First-principles data

Q: What does GGA-PBEsol give for Ni2In3 (P-3m1)?
A: The resistivity at 300 K is 7.1 μΩ cm.

Task: estimate the r²SCAN result for V2W2Ge3Si5 (No. 99).
Answer: resistivity at 300 K 18.1 μΩ cm

Task: estimate the r²SCAN result for ZnAuPt (No. 107).
Answer: resistivity at 300 K 5.2 μΩ cm

Task: estimate the GGA-PBEsol result for MoTa3GeP3 (No. 38).
Answer: resistivity at 300 K 32.1 μΩ cm

Task: estimate the r²SCAN result for Al5Ru (No. 164).
Answer: resistivity at 300 K 5.4 μΩ cm

Task: estimate the r²SCAN result for Ir6NbTi (No. 123).
Answer: resistivity at 300 K 10.5 μΩ cm

Q: What does GGA-PBEsol give for CuRuSrSi2 (No. 119)?
A: The resistivity at 300 K is 30.0 μΩ cm.

Q: What does r²SCAN give for Al2Zn2Sr (No. 139) (on the lattice of LaZn2Al2)?
A: The resistivity at 300 K is 9.1 μΩ cm.